Simulation summary

With SOGGA, we obtain for tetragonal MgPt<sub>2</sub>In (#123) a density of states within about 0.2 eV of the Fermi level of 0.269 states/eV per atom, an elastic constant C11 of 162.4 GPa, an elastic constant C12 of 175.1 GPa, an elastic constant C13 of 116.1 GPa, an elastic constant C33 of 268.6 GPa and an elastic constant C44 of 77.18 GPa.